DFT results

[PBEsol] LiPd2Mg (space group Fm-3m): density of states within about 0.2 eV of the Fermi energy = 0.189 states/eV per atom, mean Fermi speed = 10.68 10⁵ m/s
[PET-OMat-S (machine-learned potential)] Li2IrOsO6 (space group R-3): compression modulus = 164 GPa
[PET-OMat-S+D3(BJ) (machine-learned potential)] InGaN2 (space group P3m1), applied [0001]–[1-100] shear of +2.4%: frequency of the lowest Γ-point optical mode (negative values denote imaginary frequencies) = 106.8 cm⁻¹
[SevenNet-l3i5 (machine-learned potential)] Ta3NbC4 (space group P2/c): compression modulus = 317 GPa